First-principles data

1. AuGe2SiAs3 (space group R3m): r²SCAN+rVV10 magnetic moment 0.00 μB per atom
2. La2GaP (space group Cmcm): r²SCANh ΔE$_{f}$ -1.29 eV atom⁻¹
3. Fe$_{2}$MnNi$_{3}$O$_{8}$ (space group Imma): r²SCAN+U theoretical electronic band gap 1.36 eV
4. GaLaO$_{6}$SrTc (space group P-43m): DFT-HSE06 theoretical electronic band gap 2.71 eV